Task: estimate the r2SCAN meta-GGA result for the In(Ge)-P(Ge) associate in Ge (at the measured lattice, charge 0) (remark: such values missed their lab check; one k-point can split like atoms by about 0.3 eV).
Answer: initial-state Ge 2p binding-energy shift from the perfect crystal (mean over 3 atoms 3.0 Å from the defect's centre) 0.39 eV, initial-state Ge 2p binding-energy shift from the perfect crystal (mean over 3 atoms 3.2 Å from the defect's centre) -0.43 eV, initial-state Ge 2p binding-energy shift from the perfect crystal (mean over 5 atoms 4.1 Å from the defect's centre) 0.10 eV and initial-state Ge 2p binding-energy shift from the perfect crystal (mean over 3 atoms 5.0 Å from the defect's centre) 0.06 eV

Q: What does r2SCAN meta-GGA give for the Ga(Ge)-Si(Ge) associate in rutile GeO2 (charge -1) (remark: such values missed their lab check)?
A: The initial-state Ge 2p binding-energy shift from the perfect crystal (one atom 4.3 Å from the defect's centre, the lower in value of 2 sorts there) is -0.46 eV and the initial-state Ge 2p binding-energy shift from the perfect crystal (one atom 4.3 Å from the defect's centre, the higher in value of 2 sorts there) is -0.18 eV.